Simulation summary

| Crystal | Symmetry | Theory | Remark | Result |
|---|---|---|---|---|
| BiLuO₂ | R3̄m, #166 | DFT (r2SCAN) | without scattering by electrons; metallic, and in good metals electrons carry most of the heat; the lattice part leaves out scattering by electrons, so may be too high | r2SCAN phonon thermal conductivity in the a direction at room temperature from Boltzmann transport theory 7.39 W/mK; component of the lattice thermal conductivity tensor along b at room temperature (DFT-r2SCAN, BTE) 7.39 W/mK; r2SCAN BTE lattice thermal conductivity along c at room temperature 6.68 W/mK; average lattice thermal conductivity κL at room temperature without isotope scattering (Boltzmann transport equation, r2SCAN) 7.16 W/mK; lattice contribution to the thermal conductivity at room temperature, maximized over direction (Boltzmann equation, r2SCAN functional) 7.39 W/mK |
| MgP₂Zn₂ | P3̄m1, #164 | r²SCAN+rVV10 | - | bulk modulus K 82 GPa |
| GeTe₂ | P2₁/c, #14 | r²SCAN+rVV10 | - | net magnetization 0.00 Bohr magnetons per atom |
| FeCo8 | I4/mmm | DFT-PBEsol | - | phonon-limited resistivity along the most conductive direction at room temperature 2.38 μΩ-cm; mean spin polarisation of the phonon-limited current 93 %; magnitude of the mean phonon-limited current spin polarization 93 %; maximum spin polarization of the phonon-limited current over all directions 94 % |
| Cd₂S₃Zn | Cmc2₁, #36 | DFT (r2SCAN) | - | calculated VBM–CBM gap 1.90 eV |
| B₂Cu₂SSe₃ | C2, #5 | r²SCANh | - | mean atomic volume 16.1 Å3/atom |
| Ga₄GeSSb₂ | I4̄2m, #121 | r²SCAN+rVV10 | - | E_form -0.24 eV atom⁻¹ |
| CaCu₆Ge₂ | P4/mmm, #123 | DFT-PBEsol | - | bulk modulus K 107 GPa |